DFT results

Crystal	Space group	Case	Functional	Remark	Result
tetradymite-type Sb2Te2Se	R-3m	F on Te's site, in the growth that favours it most	r2SCAN+rVV10 with HSE06 band edges	further charges may be stable	formation energy with Fermi level at valence band top (charge +1) 0.89 eV; formation energy with Fermi level at valence band top (charge -1) 1.50 eV
Nb2S9	P-1	F incorporated on the S sublattice (F_{S}), 2i site at (0.4, 0.09, 0.21), under the growth conditions most favorable for the defect	r2SCAN+rVV10 with HSE06 band edges	-	formation energy with Fermi level at valence band top (charge +1) 0.68 eV; formation energy with Fermi level at valence band top (charge 0) 0.75 eV; formation energy with Fermi level at valence band top (charge -1) 1.45 eV
bixbyite diindium trioxide	-	complex formed by a F interstitial and Zr incorporated on the In sublattice (F_{i}–Zr_{In})	HSE06 hybrid DFT	F_i(+1) can rearrange into a lower defect; F_i can rearrange into a lower defect	binding energy (positive if they attract) (Fermi level at the host's own trapped hole's level) 0.35 eV
AlN (aluminium nitride)	-	complex formed by Y incorporated on the Al sublattice and Li incorporated on the Al sublattice (Y_{Al}–Li_{Al})	r2SCAN meta-GGA	the host may rearrange around Li_Al–Y_Al(+2); the host may rearrange around Li_Al–Y_Al(+1)	transition level above valence band (+2/+1) -0.36 eV
V0.75Ti0.25O2	C2/m	chemically disordered alloy	r2SCAN+U	-	formation energy -2.66 eV per atom
TiB	Pnma	neutral B vacancy, B-rich	r2SCAN meta-GGA	-	unrelaxed formation energy 3.86 eV; change of net moment 0.0 μB
InAlO3	P6_3/mmc	(10-10) surface, AlO2-terminated, with In2O2 beneath, from the bulk band edges	HSE06 hybrid DFT	-	electron affinity 2.90 eV
C6H8Cl2O4Pb2	P2_1/c	(011) surface, Cl-terminated, with Cl, a half-occupied layer of Pb, H, HO, H5O, C, PbH, C3O, C, CO and Cl beneath	r2SCAN+rVV10	-	outer atoms move out from slab middle (Cl) -0.10 Å
Ga0.75Al1.25O3	R-3c	random alloy	r2SCAN meta-GGA	-	mixing energy 10.9 meV/atom; interaction parameter 0.116 eV per shared site; density 4.99 g/cm³; volume above Vegard's law 0.1 %
BN (boron nitride)	F-43m	complex formed by Mg incorporated on the B sublattice and Be incorporated on the B sublattice (Mg_{B}–Be_{B})	HSE06 hybrid DFT	-	transition level above valence band (0/-1) 0.55 eV; transition level below conduction band (0/-1) 5.24 eV; transition level above valence band (-1/-2) 1.84 eV; transition level below conduction band (-1/-2) 3.96 eV
CsScMo2O8	P-3m1	interstitial O	DD-RSH-CAM	-	transition level above valence band (+2/+1) 1.95 eV; transition level below conduction band (+2/+1) 5.66 eV; transition level above valence band (+1/0) 3.10 eV; transition level below conduction band (+1/0) 4.51 eV; transition level above valence band (0/-1) 5.25 eV; transition level below conduction band (0/-1) 2.37 eV
CaZn3(CO3)4	R32	(10-11) surface, O-terminated, with O and C beneath, from the bulk band edges	HSE06 hybrid DFT	-	electron affinity 1.64 eV